Calculated properties

compound; space group; case; theory; remark; result
ZnTi(BO3)2; P21/c; Be on B's site; HSE06; -; "transition level ε(+/−) measured from the VBM 0.94 eV; transition level ε(+/−) measured down from the CBM 3.45 eV"
15R-zinc sulfide; R3m; substitutional In on the Zn site, site 3a at 0 0 0.4, in the growth that favours it most; r2SCAN with HSE06 band edges; -; "E_f(q = +1, E_F = E_VBM) -1.49 eV; E_f(q = -1, E_F = E_VBM) 4.61 eV"
C5H9CdClN2S3; P-1; (010) face, terminated by S over C, H, H and H; r2SCAN+rVV10; -; outward shift δz of outer S atoms with respect to mid-slab -0.26 Å
BaAs2; Pc; vacancy on the Ba sublattice, site 2a at 0.55 0.42 0.2, in the growth that favours it most; r2SCAN+rVV10 with HSE06 band edges; further charges may be stable; formation energy with the Fermi level at midgap 1.16 eV
GdZnSn2; P4/nmm; (112) surface, ending in Sn over Gd2Zn2Sn2; r2SCAN; -; outward shift δz of outer Sn atoms with respect to mid-slab 0.08 Å
CoLaSeO6; P312; (11-20) face, terminated by O over O and O; r2SCAN+U; -; "E − E_VBM of occupied surface states 0.41 eV; depth of empty surface states below the conduction band minimum 0.45 eV; isotropic surface stress f (tensile positive) 0.0 N/m"
Sr2RhSbO6; P21/c; N on O's site, site 4e at 0.32 0.01 0.26; DD-RSH-CAM; -; "transition level ε(+/0) measured from the VBM 0.07 eV; transition level ε(+/0) measured down from the CBM 2.93 eV; transition level ε(0/−) measured from the VBM 2.30 eV; transition level ε(0/−) measured down from the CBM 0.69 eV"
K3SeO4F; I4/mcm; substitutional Sm on the K site, site 8h at 0.19 0.69 0, in the growth that favours it most; r2SCAN with HSE06 band edges; further charges may be stable; formation energy with the Fermi level at midgap 1.22 eV